Calculated properties

Calculations on ordered Mg0.25Hg0.75S (Pm) with r²SCAN yield an average distance from the Hg site to its 4 nearest neighbors of 2.567 Å.

With GGA-PBEsol, we obtain for ordered HgS0.1Se0.8Te0.1 (Cm) an average distance from the Hg site to its 4 nearest neighbors of 2.668 Å.

Calculations on ordered Mg0.375Hg0.625O (Pm) with GGA-PBE yield an average distance from the Hg site to its 4 nearest neighbors of 2.295 Å.

With GGA-PBEsol, we obtain for ordered Mg0.2Hg0.6Zn0.2Te (Cm) an average distance from the Hg site to its 4 nearest neighbors of 2.819 Å.